DFT results

| formula | functional | remark | result |
|---|---|---|---|
| amorphous In66Hf28Zn6 oxide | r²SCAN+rVV10 | a learned potential made the glass; this method failed its lab check; its conductivities tend to be low | Allen–Feldman κ at 600 K 0.899 W/(m·K) |
| non-crystalline W56N39Mo5 | r2SCAN | a learned potential made the glass; this method failed its lab check | κ_total(100 K) 1.44 W/(m·K); κ_total(150 K) 2.02 W/(m·K); κ_total(200 K) 2.55 W/(m·K); κ_total(250 K) 3.07 W/(m·K); κ_total(400 K) 4.59 W/(m·K); κ_total(500 K) 5.61 W/(m·K) |
| non-crystalline Al2O3-SiO2-P2O5 (molar ratio 43.1:46.2:10.8) | r²SCAN+rVV10 | a learned potential made the glass; the cells have voids; this method failed its lab check; its conductivities tend to be low | diffuson thermal conductivity (Allen-Feldman) at room temperature 0.972 W/(m·K); coefficient of thermal diffusivity at room temperature 0.488 mm²/s |
| non-crystalline SnO2-ZnO-Al2O3 (molar ratio 54.3:37:8.7) | r²SCAN with HSE06's shift | a learned potential made the glass | index of refraction at 633 nm 1.998 |